Simulation summary

- Si(111) with a full monolayer of H, one bound to each top Si atom, C atom (in C3H7O; bonded to H, O and 2 C) of reacted acetone (turned into C3H7O (with H from the slab, on Si)), at a coverage of 0.87/nm²: r²SCAN+rVV10 (remark: other products may be lower) C–H bond length 1.10 Å, C–O bond length 1.44 Å, bond distance R(C–C) 1.51 Å, Δz above the uppermost heavy atom of the adsorbate-free surface 2.6 Å
- clean buckled-dimer Ge(100)-p(2×2), reaction ZrCp(NMe2)3 → Zr(C5H5)(NMe2)2* + NMe2* (dissociative adsorption), slab model with a 1.28 nm² lateral cell: r²SCAN+rVV10 (remark: not checked against measurements) reaction energy with the separated reactants as the zero of energy, to the product -2.09 eV, reaction energy at the most stable site found, from separated reactants to product -2.87 eV
- formation of [In(C3H2O4)3]³⁻ and 2 H2O from [In(C3H2O4)2(H2O)2]⁻ and C3H2O4²⁻ in water, ligand, in any protonation state: malonate: PBE0-D3(BJ)/SMD//B3LYP-D4 with no outer waters (remark: the same calculation in ωB97M-V/SMD missed its lab check; the method's mean absolute error on like measurements is 10.0 log units; a structure keeps a stray imaginary mode) decadic logarithm of the complexation constant at 25 °C 11.5
- AlRh [Pm-3m], Pd diffusion by exchange with a vacancy, on the Al sublattice, in a pair with one Al vacancy: DFT-r2SCAN (remark: not checked against measurements; may not be converged with the cell's size) Eb(solute–vacancy), with Eb > 0 for attraction -0.19 eV
- HfO2 (polar orthorhombic Pca2₁) doped with Be on 3.12% of the cation sublattice and charge-balanced by vacancies on 1.56% of O sites, (001) film, -2% biaxial strain, Hf31BeO63 SQS cell, homogeneous polarization switching with polar and spacer layers interchanged: r²SCAN+rVV10 VTS per cation 32.22 Å^3, calculated band gap (at the transition state) 4.77 eV
- AlN(10-10), with one OH on each top Al and one H on each top N, band of the N-H stretch of weakly hydrogen-bonded NH bonded to three Al (one mode per cell) at the reacting site before the step O-H* + HfCl4 → O-HfCl3* + HCl, 0.9 nm² cell: HSE06-D3(BJ) average interatomic distance in the bonds that stretch 1.025 Å
- amorphous In-Ga-Zn oxide (In:Ga:Zn = 5:1:6), O atom (bonded to 2 In and 2 Zn; 3.37 Å from the defect) at an O vacancy (charge 0; the missing O was bonded to 1 In and 2 Zn; nearest metals In at 1.3 Å, Zn at 1.7 Å, Zn at 2.7 Å, Zn at 2.8 Å and Zn at 3.2 Å): HSE06 on r²SCAN geometries (remark: such values missed their lab check; a learned potential made the glass; includes a lasting rearrangement of the glass) ¹⁷O quadrupole coupling constant (C_Q) 1.49 MHz
- a-InGaZnO (In:Ga:Zn = 1:3:6), O atom (neighbours Zn at 2.03 Å (which has 4 O), Zn at 2.03 Å (4 O), In at 2.16 Å (6 O), In at 2.16 Å (5 O)), defect-free quenched configuration #6, spectral broadening 1 eV, measured ZnO peak used as the energy calibration standard: r²SCAN with half a core hole (remark: not checked against measurements; a learned potential made the glass) X-ray absorption cross-section σ at O K-edge peak 1 of 3 1.16 Mb, σ_abs at O K-edge peak 2 of 3 1.12 Mb, maximum cross-section of the 3rd of 3 peaks in the O K-edge absorption spectrum 0.35 Mb
- amorphous La2O3, reaction La-O + CH3OH → La-OCH3 + H-O of one molecule with one La-O bond, lowest found in a search over such bonds: r²SCAN+rVV10 (remark: this method missed its lab check on reaction energies; a learned potential made the glass; the search is unsure in glasses with a metal; may be too high, as the bonds picked for it gave no value; the attacked bond doesn't fully break) ΔEr with respect to the isolated gas molecule and the empty glass host (exothermic if < 0) -1.03 eV
- periclase (MgO), N–Na complex (N_O–Na_Mg), charge state 0, spin S = 1, roughly C2v local symmetry: PBEsol on HSE06 geometries N↑ − N↓ summed over all Mg atoms 0.06 electrons, N↑ − N↓ summed over all N atoms 1.36 electrons, N↑ − N↓ summed over all Na atoms 0.02 electrons, N↑ − N↓ summed over all O atoms 0.56 electrons
- a-InGaZnO (In:Ga:Zn = 3:2:1), O atom (bonded to 3 In and 1 Zn; 3.39 Å from the defect) at an O vacancy holding one H (charge +1; as H on metal; the missing O was bonded to 4 In; nearest metals In at 2.0 Å, In at 2.2 Å, In at 2.2 Å, In at 2.3 Å and Ga at 3.3 Å): DFT-r2SCAN (remark: not checked against measurements; a learned potential made the glass; without the cell's charged background, about 0.2 eV higher per unit of positive charge; with the core hole its sign may differ) initial-state O 1s binding energy relative to the average for oxygen in the defect-free film 0.36 eV, initial-state O 1s core-level binding energy shift relative to the same atom in the defect-free structure 0.10 eV
- amorphous InGaZnO4 (cooled at 3 K/ps), O atom (neighbours Ga at 1.81 Å (which has 4 O), Zn at 1.97 Å (4 O), Zn at 2.04 Å (5 O)), defect-free, quenched sample 6, 1 eV broadening, energy scale calibrated to ZnO's measured peak: r²SCAN with a full core hole (remark: not checked against measurements; a learned potential made the glass) X-ray absorption cross-section σ at O K-edge peak 1 of 2 0.98 Mb, σ_abs at O K-edge peak 2 of 2 0.62 Mb
- bilayer of H-WSeTe (Te-W-Se from the bottom) on H-WSeTe (Se-W-Te from the bottom) sliding from AbA BaB to AbA CbC stacking, bottom-up stacking notation, uppercase anions: optB86b-vdW (remark: not checked against measurements) in-plane lattice constant held at the single-layer value 3.410 Å
- rhombohedral AlLaO3 [R-3c], Cu replacing Al, charge state -2: DFT-r2SCAN (remark: such values missed their lab check) O 1s ΔBE (initial state, defective minus perfect crystal, 6-atom average at 2.1 Å from the defect center) -0.58 eV
- ZrHfO4 [Pc], Si–vacancy complex (Si_Hf–v_O), on the O sublattice with 2 Hf and 1 Zr neighbours, average bond length 2.11 Å, total magnetization 0 μB for q = 0 and 1 μB for q = -1, in a metastable structure at q = 0: DFT-r2SCAN (remark: this method missed its lab check) acceptor ionization energy (0/-1) 3.76 eV, (0/-1) level's depth below the conduction band minimum 0.71 eV
- protolytic elimination of CH4 from Al(CH3)2(OH) + H2O to form Al(CH3)(OH)2 in the gas phase: ωB97X-D3(BJ) entropy of reaction at 298 K and 1 bar -18.7 J/(mol K), ZPE correction to ΔH_rxn 4.9 kJ mol⁻¹
- hydroxylated β-Ga2O3(010), with 5.8 terminal OH and 5.8 bridging OH per nm², reaction O-SnMe(NMe2)2* + H2O → O-SnMe(NMe2)(OH)* + HNMe2 (co-reactant's ligand exchange; following O-H* + SnMe(NMe2)3 → O-SnMe(NMe2)2* + HNMe2; the grafted Sn is bonded to one O and one OH of the surface), 1.37 nm² cell: HSE06-D3(BJ)//r²SCAN+rVV10 (remark: not checked against measurements) energy of adsorption before reaction, with negative values for bound states -0.73 eV, reaction energy ΔE, separated reactants → separated products -0.78 eV, energy of the separated products relative to the separated reactants, at the best site found -0.91 eV, reaction energy to the adsorbed product state, referenced to the separated reactants, before desorption -0.52 eV
- reaction SiH2Cl2* → SiH2Cl* + Cl* on Ni-terminated δ-Ni2Si(100) (axes b < a < c) precovered with 5.7 Cl per nm², slab area 1.05 × 10⁻¹⁴ cm² per cell: rev-vdW-DF2 (remark: not checked against measurements; the layer rearranges into a higher form than its reference, and a lower one may exist) surface reaction energy ΔE, each adsorbate in its own cell -0.20 eV
- ZrAl3 [I4/mmm], freestanding (001) thin film (t = 1.94 nm), D0₂₃, 13 atomic layers, symmetric Al termination, cleaved 2.14 Å above the next Al–Zr plane: PBEsol on rescaled r²SCAN geometries DOS at EF 0.463 states/(eV atom)
- clean InAs (110), reaction As(CH3)3(g) → As(CH3)2* + CH3* (dissociative adsorption; As(CH3)2 goes to the As atom and CH3 to the In atom) at two bonded surface atoms (bare In and bare As), slab model with a 1.57 nm² lateral cell: r²SCAN+rVV10 q_Bader of the reacting In atom at the TS 0.89 e, q_Bader of the reacting C atom at the TS -0.34 e
- h-BN, O–O complex (O_N–O_N), at the measured lattice, charge +1, spin 1/2, about Cs symmetry, nucleus: N with 3 B at 1.44 Å, 3.11 Å from the atom with the most spin: r²SCAN on HSE06 geometries (remark: in a test radical the isotropic part was over 25% off the all-electron value) ¹⁴N isotropic hyperfine coupling constant 11.0 MHz, ¹⁴N anisotropic hyperfine constant b (A∥ = a + 2b) 2.10 MHz
- AlNi [Pm-3m], Be diffusion by exchange with a vacancy, on the Ni sublattice, in a pair with one Ni vacancy: optB86b-vdW on r²SCAN geometries (remark: not checked against measurements) Eb(solute–vacancy), with Eb > 0 for attraction 0.02 eV
- cleavage of the Si–O bond in Si(C2H5)(CH3)2-OSiH3 (a model cluster for a silylated oxide or low-k dielectric) by aqueous HF2⁻, 3 additional explicit water molecules, 1 M etchant, associative mechanism: LC-ωPBE-D3(BJ)/SMD//B3LYP-D4 (remark: this method missed its lab check) G(reactant complex) − G(separated reactants) at 25 °C 27.7 kJ mol⁻¹, G(TS1) − G(separated reactants) for Si–F formation at 25 °C 95.6 kJ mol⁻¹, Gibbs free energy of the intermediate (adduct) relative to the separated reactants at 25 °C 86.8 kJ mol⁻¹, ΔG‡ of the second TS (Si–O scission with H transfer, 25 °C) measured from the separated reactants 89.4 kJ mol⁻¹, product-complex free energy at 25 °C, referenced to the free reactants 32.4 kJ mol⁻¹
- aqueous Si-Ge scission with OH⁻ as the etching species (Si(OH)2F-GeH3 cluster for SiGe), 3 additional explicit water molecules, 1 M etchant, associative mechanism: PBE0-D3(BJ)/SMD//B3LYP-D4 (remark: this method missed its lab check) G(reactant complex) − G(separated reactants) at 25 °C -25.0 kJ mol⁻¹, G(TS1) − G(separated reactants) for Si–O formation at 25 °C 29.7 kJ mol⁻¹, Gibbs free energy of the first intermediate (adduct) relative to the separated reactants at 25 °C -15.8 kJ mol⁻¹, Gibbs free energy change ΔG on going from the separated reactants to the second TS (Si–Ge scission) at 25 °C -10.9 kJ mol⁻¹, free energy of intermediate 2, with the bond cleaved and a new group on the centre, relative to the isolated reactants at 25 °C -44.8 kJ mol⁻¹, ΔG(TS3, H transfer) vs. separated reactants at 25 °C -30.5 kJ mol⁻¹
- AlSc [Pm-3m], Ge diffusion by exchange with a vacancy, initial configuration Ge on Sc site plus V(Sc), ground-state pair has Ge shifted to the Al site: RPBE on r²SCAN geometries (remark: the same calculation in r2SCAN missed its lab check; an upper bound) Q at fixed vacancy concentration 0.73 eV
- a-InGaO (In:Ga = 1:5), O atom (bonded to 2 In and 1 Ga at 1.84 to 2.23 Å), quenched structure 6, no defects: LAK on r²SCAN geometries (remark: such values missed their lab check; a learned potential made the glass) ¹⁷O quadrupole coupling constant (C_Q) 5.71 MHz
- polar orthorhombic (Pca21) HfO2 with Sn on 6.25% of the cation sites, clamped to the polar phase's (001) plane at -2% biaxial strain, in its own lowest orientation, one quasi-random Hf30Sn2O64 cell: DFT-PBEsol (remark: not checked against measurements) shortest pseudocubic lattice parameter 4.917 Å, intermediate edge length of the pseudocubic cell 5.129 Å, long-axis lattice parameter of the pseudocubic cell 5.252 Å
- aqueous Ga-N scission with the HF/H3O⁺ pair as the etchant (Ga(OH)F(H2O)-NHGa(OH)2(H2O) cluster for GaN), route starting with metal binding of the new group, in 1 M pre-associated etchant with 3 extra explicit solvent waters: ωB97M-V/SMD//B3LYP-D4 (remark: this method missed its lab check; includes the metal's uptake of water; the metal may hold too few waters; forms with a further bridge, which can be much lower, were left out) reactant complex (RC) electronic energy relative to infinitely separated reactants -133.9 kJ mol⁻¹, electronic energy of TS1 (Ga–F bond formation) relative to the isolated reactants -120.2 kJ mol⁻¹, electronic energy of the pre-cleavage intermediate bearing a new non-water ligand on the metal, referenced to the free reactants -151.0 kJ mol⁻¹, relative electronic energy of transition state 2 (Ga-N scission and H transfer, separated reactants as zero) -79.6 kJ mol⁻¹, product complex (PC) electronic energy relative to infinitely separated reactants -186.2 kJ mol⁻¹
- AlTi2C [P63/mmc], Ir diffusion by exchange with a vacancy, on the Al sublattice, in a pair with one Al vacancy: PBEsol on r²SCAN geometries (remark: the same calculation in r2SCAN missed its lab check; diffusion in real samples may be far faster) activation energy of diffusion with equilibrium vacancies, referenced to bulk Al 3.63 eV
- RuSi [Pm-3m], Be replacing Ru, Δμi ≤ 0 and vacancy E_f ≥ 0 as the only bounds on the rich limits, no limits from other compounds: PBEsol on r²SCAN geometries (remark: not checked against measurements) Be impurity formation energy in the Ru-rich limit, referenced to bulk Be 2.25 eV, Be impurity formation energy in the Si-rich limit, referenced to bulk Be 1.33 eV
- one Ga atom on free-standing monolayer 1H-WSe2 with O in place of one Se of the upper face, where it lands from below: r²SCAN+rVV10 (remark: the spin state depends on the k-mesh) Hirshfeld moment on Ga 0.01 Bohr magnetons, M_tot 1 Bohr magnetons
- hydroxyl-terminated α-Al2O3(0001) at a bridging OH coverage of 15.3 nm⁻², Ga atom (bonded to 3 Br, and to O of the surface) of intact adsorbed GaBr3, at a coverage of 0.73/nm²: HSE06 ΔSCF on r²SCAN+rVV10 geometries (remark: its lab check passed, but had no case like this; its calibration, in a metal, may not carry over) binding energy Eb of the gallium 2p3/2 level with respect to the vacuum level of the surface without adsorbates (calibrated to one measured line) 1123.15 eV